| formula | space group | system | theory | d_min(C–O) at the defect [Å] |
|---|---|---|---|---|
| ZrHfO4 | Pc | C_O-Sc_Hf complex, polar orthorhombic phase, alternating Hf and Zr (001) planes, +2 charge state, 3-fold coordinated O site, C1 symmetry | HSE06 at r²SCAN's lattice | 1.354 |